Calculated properties

According to MACE-MPA-0 (machine-learned potential), Cu$_3$AsS$_3$Se (Cm, #8) (-1.5% biaxial strain in the (010) plane) has a volume of 19.1 Å³/atom.

According to HSE06 hybrid DFT, La$_2$GaO$_2$ (I4/mmm, #139) has a volume of 23.3 Å³/atom.